Computed values

Crystal; Symmetry; Case; Functional; Remark; Result; measured
2H-BaNiO3; P63/mmc, #194; temperature: 600, bands: hse06, carriers: electrons, doping: 19; AMSET without the carriers' screening of phonons (r2SCAN's bands fitted to HSE06's, with spin-orbit coupling); -; "μe (AMSET, 600 K) 1 cm2/V·s; second-best-axis μn at 600 K computed with AMSET 0.0 cm2/V·s; POP share of the total electron scattering rate at 600 K (pure crystal) 99 %; electron POP scattering rate at 600 K (undoped crystal) 947.9 per ps; electron mobility at n = 10¹⁹ cm⁻³ and 600 K (AMSET) 1 cm2/V·s; electron conductivity σn at 600 K (10¹⁹ electrons/cm³, AMSET) 1 S/cm"; -
AsCl5; Pmmn, #59; -; G0W0 with the Bethe-Salpeter equation (from r2SCAN); -; "theoretical Eg^opt (G0W0+BSE) 2.36 eV; lowest G₀W₀-BSE excitation energy at Q = 0 2.36 eV; theoretical exciton binding energy included in the optical gap 1.40 eV"; -
Ba4Mn3O10 (barium manganese oxide); Cmce, #64; temperature: 300; r2SCAN+U; -; "four-phonon contribution to the total scattering rate of heat-carrying phonons at 300 K (BTE, r2SCAN+U) 8.0 %; phonon mean free path at 50% cumulative lattice thermal conductivity at 300 K (BTE, r2SCAN+U) 29.2 nm"; -
Mg2AgB2 (magnesium silver boride); R-3m, #166; -; r2SCAN; -; line resistivity at 8 nm linewidth and 300 K (square cross-section, r2SCAN) 19.5 μΩ-cm; -
dolerophanite (Cu2O(SO4)); -; -; r2SCAN; -; "density 4.17 g cm⁻³; energy relative to competing phases 17 meV per atom; atomization energy per atom 4.21 eV/atom"; density = 4.171 g/cm³ (dolerophanite, 298 K, X-ray density, X-ray diffraction)
ZnInPS; R3m; temperature: 300, grain: 20, mass of: Zn, mass: 112.4; Boltzmann equation in r2SCAN+rVV10, with Zn's mass set to 112.4; -; "directionally averaged κL at 300 K from the r2SCAN phonon BTE with one element's mass altered 12.29 W/(m K); phonon thermal conductivity κph in the highest-κ direction at 300 K, from the Boltzmann equation with r2SCAN and a modified mass for one element 13.92 W/(m K); κ_lat along the lowest-conductivity axis (T = 300 K, BTE, r²SCAN, mass of one atomic species changed) 11.47 W/(m K); lattice thermal conductivity anisotropy κ_max/κ_min at 300 K with one element's mass changed (BTE, r2SCAN) 1.21; r2SCAN BTE isotope-pure κph at T = 300 K, averaged over directions, with one element assigned a different mass 12.67 W/(m K); average frequency-normalised phonon broadening at 300 K from Boltzmann transport in r2SCAN with a modified mass for one element 1.25 %"; -
B4C; Cm, #8; (10-1) face; r2SCAN; may be polar; surface energy σ 3.49 J m⁻²; -
ordered Ge0.25Si0.75S2; P-4, #81; -; r2SCAN+rVV10, at 300 K with vibrations; -; vibrationally corrected r²SCAN volume at 300 K 22.36 A^3/atom; -
Ag3Sn; Fm-3m; -; PBEsol; -; "density 10.01 g cm⁻³; energy relative to competing phases 40 meV per atom; total DOS at the Fermi energy 0.22 per eV per atom"; Ag3Sn (Pmmn): density = 9.83 g/cm³ (aged filings)
LaCrTeO6; P-31c, #163; -; Boltzmann equation in r2SCAN+U; -; "relative contribution of phonon coherences to the lattice thermal conductivity at 300 K (BTE, r2SCAN+U) 3.76 %; average phonon linewidth-to-frequency ratio at 300 K from the Boltzmann transport equation with r2SCAN+U 0.94 %"; -
NaTaW2Si6N12; P-62m, #189; -; r2SCAN; -; formation energy -1.15 eV/atom; -
KMoS (potassium molybdenum sulfide); P63/m, #176; -; r2SCAN, from the Fermi surface; -; mean plasma frequency 2.09 eV; -